DFT results

hexagonal As₁₂Ni₁₆Y₅Zr₃ (P6̄2m)
functional: r²SCAN
average Bader volume of Y: 14.7 Å^3
average Bader volume of Zr: 13.1 Å^3
average Bader volume of Ni: 13.0 Å^3
average Bader volume of As: 18.7 Å^3

cubic AuNi₄Yb (F4̄3m)
functional: r²SCAN
minimum Ni–Ni interatomic distance: 2.42 Å
first-neighbor distance r(Ni–Au): 2.86 Å
first-neighbor distance r(Yb–Ni): 2.86 Å

triclinic AgLaO₈S₂ (P1̄)
functional: r²SCAN
modulus of elasticity in shear: 28.1 GPa
elastic modulus: 74.9 GPa
ν: 0.33
crystal density: 4.74 g/cm^3
inverse volume compressibility: 72.5 GPa
elastic anisotropy (universal index): 0.84

tetragonal Mg₅PtRh₄ (P4/mmm)
functional: r²SCAN
unscreened plasma energy of the conduction electrons: 6.13 eV
minimum principal-axis bare plasma energy ħω_p,min: 5.05 eV
energy of the lowest-lying plasmon: 15.37 eV
−ε_1/ε_2 at 633 nm: 0.59
absorptance averaged over the solar spectrum in the opaque limit: 30 %
T_lum (film thickness 10 nm): 33 %